We ran r²SCAN + harmonic transition-state theory on migration of the B interstitial in AlOs (Pm-3m, cubic) (B2H6 and H2 partial pressures of 1 bar each, dilute-solution approximation, compound formation neglected) (remark: not checked against measurements) and found that its base-10 logarithm of the permeability in atoms per meter per second at 100 °C is -9.1 and its base-10 logarithm of the permeability in atoms per meter per second at 400 °C is 7.7.

We ran HSE06 on r²SCAN geometries on an O atom (neighbours Zn at 1.85 Å (which has 3 O), Zn at 1.97 Å (5 O), In at 2.09 Å (5 O); 2.97 Å from the defect) at an O vacancy (charge +2; the missing O was bonded to 2 In, 1 Ga and 1 Zn; nearest metals Zn at 2.5 Å, In at 2.5 Å, Ga at 2.7 Å, In at 2.8 Å and Zn at 3.1 Å) in amorphous InGaZnO4 (remark: such values missed their lab check; a learned potential made the glass) and found that its ¹⁷O quadrupole coupling C_Q (eQV_zz/h) is 4.09 MHz and its electric field gradient asymmetry parameter is 0.89.

When H2O adsorbed on a full inhibitor layer of butylphosphonic acid (bound by BuPO3H2 + OH* → PC4H10O3* + H2O; 4.7 per nm²) on amorphous Ta2O5 surface bearing 4.7 OH groups per nm² (1.27 nm² periodic slab model) is calculated with ωB97M-V//r²SCAN+rVV10 (remark: r2SCAN+rVV10 missed its lab check on layers' densities and losses; one patch of a glass that a learned potential made; the reference surface relaxed to a lower form; the slab has a lower form), the ΔE_ads for the molecularly adsorbed state (negative = stable) is -0.58 eV.

When a W atom (in F5W; bonded to 5 F, and to 2 O of the surface) of reacted WF6 (split into F5W (on Hf and O) and F (on Hf)) on bare (-111) surface of monoclinic HfO2 (surface coverage 0.76 nm⁻²) is calculated with r²SCAN on r²SCAN+rVV10 geometries (remark: other products may be lower; less sure, as electrons probably drifted into a level that the hole pulls down), the QTAIM charge of W in the presence of the core hole, including the hole's charge is 3.11 e and the gain in QTAIM electron population of the adsorbate due to the core hole (exaggerates the charge transfer) is 0.65.